We ran r2SCAN meta-GGA on a Ga atom (neighbours O at 1.91, 1.96, 1.98 and 2.05 Å; H at 1.58 Å; nearest metal Ga at 2.91 Å; 1.58 Å from the defect) at an O vacancy with one H 2.2 Å away (charge -1; as H on metal; the missing O was bonded to 3 Ga; the metals nearest to the vacant site are Ga at 1.5 Å, Ga at 1.6 Å, Ga at 2.2 Å, In at 3.2 Å and Ga at 3.4 Å) in a-InGaO (In:Ga = 1:5) (remark: such values missed their lab check; a learned potential made the glass; metals trap two of the electrons, and in HSE06 such forms are almost never as stable as charge +1) and found that its ⁷¹Ga quadrupolar coupling constant C_Q is -26.1 MHz and its asymmetry parameter η of the electric field gradient tensor is 0.54.
When the gas-phase dissociative electron attachment e⁻ + GeMe3(iPr) → GeMe3⁻ + iPr is calculated with CCSD(T)//ωB97X-D3(BJ) (remark: not checked against measurements), the thermodynamic threshold energy at 0 K is 1.99 eV.
We ran rev-vdW-DF2 on CCCHCC(ads) on (Al,Co)-terminated CoAl(110) with preadsorbed Al (14.3 nm⁻²) (0.91 nm² cell) (remark: the surface itself rearranges) and found that its adsorbate net charge from Bader charge analysis is -3.81 e, its work-function difference between the surface with and without the adsorbate is 0.27 eV and its highest unscaled harmonic adsorbate frequency ω_max is 3102 cm⁻¹.
We ran HSE06 hybrid DFT on an O vacancy with added S near the interface of orthorhombic Hf0.5Zr0.5O2(100) on amorphous SiO2 (0.7 Å into the orthorhombic Hf0.5Zr0.5O2 from interface 1) (remark: one site in one model; the defect moves or rebonds away from this site) and found that its M_tot (spin) for charge state +6 is 0.00 μ_B, its closest-neighbor bond length of the S atom, to O, charge state +6 is 1.501 Å and its intrinsic atomic orbital charge, S atom, q = +6 is 1.76 e.
When the surface reaction SiHCH2CHCH2_ads → SiCH2CHCH2_ads + H_ads on NiSi(010) terminated by both Ni and Si atoms (axis convention b < a < c) is calculated with harmonic transition-state theory on rev-vdW-DF2 (remark: this method missed its lab check on barriers), the decadic logarithm of the forward rate coefficient in s⁻¹ at 200 °C is 7.9, the decadic logarithm of the forward rate coefficient in s⁻¹ at 300 °C is 8.8, the decadic logarithm of the forward rate coefficient in s⁻¹ at 400 °C is 9.4 and the log10 of the reverse rate coefficient in s⁻¹ per surface site at 300 °C, for unit coverages of the reacting species is 8.6.
We ran rev-vdW-DF2 on the elementary step Pt(C2H5)F5* + * → Pt(C2H4)F5* + H* on Pt(111) (remark: this method puts whole depositions too far uphill) and found that its reaction energy relative to isolated adsorbed species, without coadsorbate interactions is 0.30 eV.
When parallel-stacked bilayer MoSi2N4 (AbBcBbA BcCaCcB) (at +4% biaxial strain, sites lettered from the bottom, anions in capitals) is calculated with DFT-LDA (remark: not checked against measurements), the perpendicular distance between facing atomic planes of neighbouring layers is 2.945 Å, the Δφ (electrostatic potential in vacuum, above minus below) is 226.1 mV, the interlayer shear phonon frequency with the layers treated as rigid is 20.2 cm⁻¹, the layer-breathing mode (LBM) frequency for rigid layers is 29.9 cm⁻¹ and the interlayer electrostatic potential difference (top minus bottom, averaged over each layer's atoms) is 221.1 mV.
When the band of the symmetric Hf-O stretch of OH bonded to two Hf (mixed with the symmetric Hf-O stretch of O bonded to two Hf; 3 modes per cell) at the reacting site before the step (O)2HfCl2* + H2O → (O)2HfCl(OH)* + HCl (earlier: HfCl4 binds at O-H and loses Cl as HCl, then the grafted group loses Cl as HCl to another O-H) on (-111) facet of monoclinic HfO2 hydroxylated to 2.3 terminal and 2.3 bridging OH sites per nm² (1.3 nm² cell) is calculated with rev-vdW-DF2, the average interatomic distance in the bonds that stretch is 2.133 Å.